DFT results

SbNb₂PO₁₀ [Pm] / DFT-PBE / formation energy -1.98 eV per atom
SnSi₃O₈ [P2/m] / DFT-PBEsol / formation energy -2.45 eV per atom
Ga₂ScBN₄ [Cm] / DFT-PBEsol / formation energy -0.70 eV per atom
In₂AlN₂Sb [Imm2] / DFT-r2SCAN / formation energy -0.13 eV per atom
HfTiW2Si4 [Pmm2] / DFT-PBE / formation energy -0.24 eV per atom
HgCdSeTe [R3m] / DFT-PBE / formation energy -0.36 eV per atom
cesium silver antimony bromide (Cs₂AgSbBr₆) [P4/mmm] / PET-OMat-S (machine-learned potential) / formation energy -1.18 eV per atom
Hf5ZrCN5 [Cm] / PET-OMat-S (machine-learned potential) / formation energy -1.70 eV per atom
WMo [I41/amd] / DFT-PBEsol / formation energy 0.00 eV per atom
PbGe₃ [Cm] / DFT-PBEsol / formation energy 0.16 eV per atom
SnGeTe₂ [Pmc2₁] / DFT (LDA) (remark: doubtful: it includes the strain energy of another functional's geometry) / formation energy -0.11 eV per atom
NbCu [R3̄m] / SevenNet-0 (machine-learned potential) / formation energy 0.26 eV per atom
SrHfSb₂Te₂ [P4mm] / PET-OMAD-S (machine-learned potential) / formation energy -0.78 eV per atom
Hg₂H [P3̄m1] / DFT-PBEsol / formation energy 0.38 eV per atom
AgInI₄ [P3̄m1] / DFT (LDA) / formation energy -0.72 eV per atom
YScIn₂N₄ [P4/mmm] / DFT (LDA) (remark: doubtful: it includes the strain energy of another functional's geometry) / formation energy -1.08 eV per atom
CdMnSe₂ [Cm] / DFT-PBEsol / formation energy -0.42 eV per atom
La₃Pb₇ [Cmmm] / r2SCAN+rVV10 (remark: doubtful: it includes the strain energy of another functional's geometry) / formation energy -0.63 eV per atom
Ca4Mn6O13 [Fmm2] / PBE+U / formation energy -2.29 eV per atom
SrNi₃Tl₃ [Pmmn] / DFT-PBE / formation energy 0.04 eV per atom
SnSi2CGe2 [Cm] / PET-OMAD-S (machine-learned potential) / formation energy 0.25 eV per atom
TaNbCo₄ [F4̄3m], in the ferromagnetic phase / rSCAN (remark: doubtful: it includes the strain energy of another functional's geometry) / formation energy -0.08 eV per atom
Al₃P₂As [P3m1] / DFT-PBE / formation energy -0.58 eV per atom
CuGeAl₂Se₅ [P3m1] / rev-vdW-DF2 / formation energy -0.51 eV per atom
LaBi₂AlO₆ [Pmn2₁] / DFT-PBEsol / formation energy -2.14 eV per atom
PbSnP₂ [R3m] / PET-OMAD-S+D3(BJ) (machine-learned potential) / formation energy 0.16 eV per atom
WSeTe [Pnma] / DFT-PBE (remark: doubtful: it includes the strain energy of another functional's geometry) / formation energy -0.30 eV per atom
WAsBi [Pmn2₁] / DFT-PBE / formation energy 0.42 eV per atom
Nb₃V₃SnGe [Pmm2] / DFT-PBE / formation energy -0.16 eV per atom
VSiC₂ [P3m1] / PET-MAD-S 1.6 (machine-learned potential) / formation energy -0.14 eV per atom
In₅GaSb₆ [P4̄m2] / DFT-r2SCAN / formation energy -0.22 eV per atom
WReSe₂Te₂ [P3m1] / rev-vdW-DF2 / formation energy -0.08 eV per atom